Task: estimate the r2SCAN result for a Zn atom (bonded to 4 O; 3.60 Å from the defect) at interstitial H (charge +1; as a hydroxyl; nearest metals Ga at 2.4 Å, Zn at 2.4 Å, In at 3.1 Å, Ga at 3.3 Å and Ga at 3.3 Å) in reduced-density amorphous InGaZnO4 (ρ = 5.24 g cm⁻³) (remark: not checked against measurements; a learned potential made the glass; without the cell's charged background, about 0.2 eV higher per unit of positive charge; with the core hole its sign may differ).
Answer: Zn 1s binding energy shift in the initial-state approximation, relative to the Zn mean in the pristine film -0.14 eV and Zn 1s binding energy shift in the initial-state approximation, relative to the same atom without the defect -0.01 eV

Q: What does r2SCAN-D4//ωB97X-D3(BJ) give for gaseous WOCl⁻ (triplet, anion of: chlorooxotungsten) (remark: the singlet is spin-contaminated, so the true gap is probably about twice this; a ground state's spin is unsure)?
A: The electronic energy of the singlet state with respect to the triplet state is -0.07 eV.